First-principles data

With HSE06, we obtain for Ge/Ce co-doped tetragonal Hf0.5Zr0.5O2 (P42/nmc) with 6.25% Ge and 6.25% Ce on the cation sites (unstressed, disorder represented by a single Hf14Zr14Ge2Ce2O64 quasirandom cell) (remark: not checked against measurements) a calculated band gap (counting any defect levels) of 4.2 eV.